According to r²SCAN+rVV10, cubic SrS(100) covered by cubic Ca3SnO(100) has a work of separation W_sep of 0.741 J/m^2, a minimum interfacial distance of 2.47 Å and an interfacial dipole shift of 0.0622 eV. At the r²SCAN+rVV10 level, cubic Ge(100) covered by cubic IrP3(100) shows a work of separation W_sep of 1.94 J/m^2, a minimum interfacial distance of 2.35 Å and an interfacial dipole shift of 1.05 eV.